Crystal & Symmetry & Case & Theory & Computed band gap [eV] \\
\hline
InAu$_{2}$Bi & Pmmn & - & SOGGA & 0.00 \\
Cs$_{2}$Cu$_{2}$HfSe$_{4}$ & P1 & - & HSE06 & 1.82 \\
MgPbZn$_{2}$Te$_{4}$ & Amm2 & on the lattice of MgCdZn2Te4 & ωB97X & 4.60 \\
K$_{2}$MnCl$_{4}$Br$_{2}$ & I4/mmm & +2.4% uniaxial strain along [001] & HSE06 & 1.37 \\